According to Meep, on r²SCAN, BaPd2O4 (I41/a) has a contrast of the mask's dense lines of 100 % and a mask's difference in best focus between two pitches of 9.1 nm.
According to Meep, on r²SCAN, Si (Ia-3) has a contrast of the mask's dense lines of 91.3 % and a mask's difference in best focus between two pitches of 14.6 nm.
According to Meep, on r²SCAN, Ca3La2Sb3O14 (C2/m) has a contrast of the mask's dense lines of 99.5 % and a mask's difference in best focus between two pitches of 16.2 nm.
At the Meep, on r²SCAN level, SnTi₃O (Cmcm) shows a contrast of the mask's dense lines of 94.1 % and a mask's difference in best focus between two pitches of 8.8 nm.
At the Meep, on r²SCAN level, ScZr3O (Pm-3m) shows a contrast of the mask's dense lines of 94.1 % and a mask's difference in best focus between two pitches of 14.0 nm.
At the Meep, on r²SCAN+rVV10 level, Bi₂SnCd (I-42d) shows a contrast of the mask's dense lines of 93.2 % and a mask's difference in best focus between two pitches of 15.6 nm.
According to Meep, on r²SCAN with the gap of HSE06, cubic BSb has a contrast of the mask's dense lines of 92.3 % and a mask's difference in best focus between two pitches of 6.5 nm.
According to Meep, on r²SCAN, Ni₅Mn (Cmmm) has a contrast of the mask's dense lines of 93.1 % and a mask's difference in best focus between two pitches of 13.6 nm.
According to Meep, on r²SCAN, In₄ScLa₃ (P4/mmm) has a contrast of the mask's dense lines of 92.2 % and a mask's difference in best focus between two pitches of 14.8 nm.
At the Meep, on r²SCAN level, MnNbSi (P-62m) shows a contrast of the mask's dense lines of 96.2 % and a mask's difference in best focus between two pitches of 6.1 nm.
According to Meep, on r²SCAN, Ga₅Zr₃ (Cmcm) has a contrast of the mask's dense lines of 91.0 % and a mask's difference in best focus between two pitches of 9.4 nm.
According to Meep, on r²SCAN, W₁₃Ti₃ (Amm2) has a contrast of the mask's dense lines of 89.8 % and a mask's difference in best focus between two pitches of 11.7 nm.